With DFT-HSE06, we obtain for Ge3MoSiW [Cm] (uniaxial strain ε = -1% along [100]) a calculated band gap of 0.00 eV. Calculations on Pt2In [P-1] with HSEsol yield a calculated band gap of 0.00 eV. With mTASK, we obtain for AsP7Sr5 [Cm] an electron effective mass m* of 0.64 m₀. With DFT-PBEsol, we obtain for Ge2MgSrZn2 [P-3m1] a wavenumber of the lowest-lying optical phonon at the Brillouin zone centre (negative if imaginary) of 39.72 cm-1. Calculations on W2IrRu [P4/mmm] with DFT-r2SCAN yield a phonon contribution to the basal-plane electrical resistivity at 300 K of 10.75 μΩ-cm, a c-axis ρe-ph at 300 K of 17.84 μΩ-cm, a λe-ph of 0.619 and a 300 K electron mean free path of 6.245 nm. Calculations on CrGe4 [Im-3m] with LAK yield a density of states within about 0.2 eV of the Fermi energy of 0.471 states/eV per atom, a spin polarization around the Fermi energy of 32.09 % and a maximum local spin moment of 2.464 μ_B. Calculations on Al3Ga2P5 [R3m] (at a pressure of 2 GPa) with DFT (LDA) yield a calculated Eg^dir of 2.003 eV. With HSEsol, we obtain for GaInTe2 [P3m1] (biaxially strained by +2.4% in the (0001) plane) a calculated band gap of 0.33 eV.